Simulation summary

NaLaTl2I6 [#146] | r²SCAN | ΔE_f -1.43 eV/atom
Pb7SSe2Te4 [#1], point defect Cl_{Te} (site 4 of 4), substituted fraction x = 1/8 | MACE-MPA-0 (machine-learned potential) | substitutional energy -0.99 eV
CaCuBi [#129] | HSE06 | density of states within about 0.4 eV of the Fermi energy 0.068 states/eV per atom
half-Heusler TiPtGe [F-43m], V substituting for Ge, 12.5% V | PBEsol+DMFT | max. long-lived d moment (PM state) 1.436 μ_B | instantaneous d-shell moment (maximum over sites) 2.251 μ_B
Zr4AuGe [#124], (101) face, thickness t = 4.2 Å | r²SCAN | surface formation energy 1.68 J m⁻²
MgRh3In2 [P-3m1], Pb substituting for In, 1 in 12 | r²SCAN | density of states within about 0.4 eV of the Fermi energy 0.265 states/eV per atom
TaNbAsP [Pc] | r²SCAN | lattice constant a 4.795 Å | lattice parameter b 9.589 Å | c-axis length 6.273 Å
CaPd2Ga3 [#191], point defect Ca_{i} (q = 0), 36 atoms per supercell, pure elements as reference | PBEsol | defect formation enthalpy ΔH_f 1.40 eV